Calculated properties

## Cs2KO7U2 in Cmcm
HSE06 results
computed minimum direct energy gap: 2.86 eV

## Rb2FeF5 in Pnma
r²SCAN+U shifted to the HSE06 gap results
refractive index na at 589 nm: 1.51
b-axis refractive index at 589 nm: 1.52
index of refraction for c-polarized light (589 nm): 1.51

## AuGa2Sc3 in P4/mmm
r2SCAN results
worst-axis resistivity scaling figure of merit ρ0 × λ: 29.2 ×10⁻¹⁶ Ω m²

## Ba4Mn3O12Sc in R-3m
r²SCAN+U results
average volume per atom: 13.3 Å³ per atom

## 1T-Ta2CS2 in P-3m1
r²SCAN+rVV10 results
unscreened free-electron (Drude) plasma energy: 4.13 eV
lowest bare plasma energy over all polarisations: 1.03 eV
lowest plasmon frequency: 1.91 eV
width of the transparency window above the plasmon: 0.00 eV
solar absorptance αs (opaque): 51 %
light transmittance τv of a 10 nm layer: 59 %

## AlLa3S7Ti in P6_3
HSE06 results
computed bandgap energy: 1.25 eV

## BaCuSeTe2Y in Cmcm
r²SCAN+rVV10 results
average Ba Bader charge: 1.41 e
average Y Bader charge: 1.88 e
average Cu Bader charge: 0.23 e
average Te Bader charge: -1.16 e
average Se Bader charge: -1.22 e

## Ge2MnPd3 in Pnma
r2SCAN results
EFG Vzz (Mn): 1.24 ×10²¹ V/m²
ηQ(Mn): 0.41
Mn quadrupolar coupling constant CQ (absolute value): 9.86 MHz
position of the highest-frequency peak in the manganese NQR spectrum: 2.87 MHz

## ErPdSn in Pnma
r2SCAN results
EFG Vzz (Pd): 4.70 ×10²¹ V/m²
ηQ(Pd): 0.23
Pd quadrupolar coupling constant CQ (absolute value): 75.0 MHz
position of the highest-frequency peak in the palladium NQR spectrum: 22.3 MHz
EFG Vzz (Sn): 12.0 ×10²¹ V/m²
ηQ(Sn): 0.02

## As3Pd5Sr2 in Ibam
r2SCAN results
DOS(EF): 0.58 per eV per atom

## Mg8Pd2In3 in Cmmm
r2SCAN results
worst-axis resistivity scaling figure of merit ρ0 × λ: 26.9 ×10⁻¹⁶ Ω m²

## PtRu3Y2 in R-3m
r2SCAN results
unscreened free-electron (Drude) plasma energy: 3.31 eV
lowest bare plasma energy over all polarisations: 1.88 eV
lowest plasmon frequency: 10.36 eV
−ε1/ε2 at 633 nm: 0.34
solar absorptance αs (opaque): 33 %
light transmittance τv of a 10 nm layer: 13 %

## Ca6N3IF2 in P-3m1
r2SCAN results
occupation n_2p per N atom: 4.9
nitrogen 2p band centre (filled states only, valence band top at zero): -0.68 eV
occupation n_5p per I atom: 5.7
iodine 5p band centre (filled states only, valence band top at zero): -3.10 eV
occupation n_2p per F atom: 5.8
fluorine 2p band centre (filled states only, valence band top at zero): -6.28 eV

## Ba7Cl2F12 in P-6
r2SCAN results
rigidity modulus: 24.8 GPa
Young's modulus (Y): 65.1 GPa
Poisson coefficient: 0.31
crystallographic density Dx: 5.12 g/cm3
modulus of hydrostatic compression: 58.1 GPa
universal elastic anisotropy (AU): 0.02

## C12H6O4·2H2O in P-1
r²SCAN+rVV10 results
occupation n_2p per C atom: 2.6
carbon 2p band centre (filled states only, valence band top at zero): -4.37 eV
occupation n_1s per H atom: 0.5
hydrogen 1s band centre (filled states only, valence band top at zero): -6.35 eV
occupation n_2p per O atom: 4.7
oxygen 2p band centre (filled states only, valence band top at zero): -3.90 eV

## Ag2CuF6H in Pmn2_1
r²SCAN+U results
mean Bader basin volume V_Bader of Ag: 17.3 Å3
mean Bader basin volume V_Bader of Cu: 10.9 Å3
mean Bader basin volume V_Bader of H: 0.9 Å3
mean Bader basin volume V_Bader of F: 14.0 Å3

## NiZr5 in Cm
r2SCAN results
worst-axis resistivity scaling figure of merit ρ0 × λ: 20.2 ×10⁻¹⁶ Ω m²

## AgMg2Zn16 in R3m
r2SCAN results
nearest-neighbour spacing d(Zn–Zn): 2.52 Å
nearest-neighbour bond length d(Ag–Zn): 2.72 Å
nearest-neighbour bond length d(Mg–Zn): 3.03 Å

## LaO4Rb2Sm in P2/m
r2SCAN results
effective mass of electrons: 0.67 m_e

## TaWS4 in Cmm2
r²SCAN+rVV10 results
remark: elastically unstable
crystallographic density Dx: 7.20 g/cm3

## PdRh2Te4 in C2/m
r2SCAN results
44 component of the elastic stiffness tensor in Voigt notation: 33.8 GPa
55 component of the elastic stiffness tensor in Voigt notation: 33.0 GPa
66 component of the elastic stiffness tensor in Voigt notation: 27.1 GPa
15 component of the elastic stiffness tensor in Voigt notation: -11.4 GPa
25 component of the elastic stiffness tensor in Voigt notation: -0.1 GPa
35 component of the elastic stiffness tensor in Voigt notation: -4.4 GPa

## LaTe2 (lanthanum ditelluride) in P4/nmm
r²SCAN+rVV10 results
tellurium 5p band centre (filled states only, Fermi level at zero): -2.98 eV

## NbSb2Si2Ta in P4mm
r2SCAN results
N_5d(EF) of Ta in states/(eV·Ta atom): 0.32
N_4d(EF) of Nb in states/(eV·Nb atom): 0.38
N_3p(EF) of Si in states/(eV·Si atom): 0.039
N_5s(EF) of Sb in states/(eV·Sb atom): 0.013
N_5p(EF) of Sb in states/(eV·Sb atom): 0.078

## Ga2MnRh4Zn in P4/mmm
r2SCAN results
total magnetic moment per atom: 0.00 μ_B/atom